At the r2SCAN + SOC level, conduction electrons in Au$_3$Y$_3$Sb$_4$ in I$\bar{4}$3d, no. 220 (remark: The undoped crystal's own electrons and holes change the coefficient by 10 μV/K or more up to 10¹⁸ per cm³ at 600 K and up to 10¹⁹ at 900 K, and the second set's often at heavier doping and lower temperature too. Those values hang on the gap, and on giving electrons and holes the same relaxation time. r2SCAN usually makes a gap too narrow. HSE06 gives these bands a gap of 0.86 eV) shows a highest power factor over relaxation time (300 K) of 12 ×10¹⁰ W/(m K² s), a highest power factor over relaxation time (600 K) of 32 ×10¹⁰ W/(m K² s) and a highest power factor over relaxation time (900 K) of 45 ×10¹⁰ W/(m K² s). According to r2SCAN + SOC, conduction electrons in magnesium tantalate (MgTa$_2$O$_6$) in Pbcn, no. 60 has a highest power factor over relaxation time (300 K) of 14 ×10¹⁰ W/(m K² s), a highest power factor over relaxation time (600 K) of 19 ×10¹⁰ W/(m K² s) and a highest power factor over relaxation time (900 K) of 19 ×10¹⁰ W/(m K² s).